{"compound": "ordered VMoS2Te0.5Se1.5", "space_group": "Pm, No. 6", "method": "vdW-DF-cx", "remark": "doubtful: it includes the strain energy of another functional's geometry", "E_mix (ref. VMoS2Te2 and VMoS2Se2, both R3m) [meV per atom]": 3.034}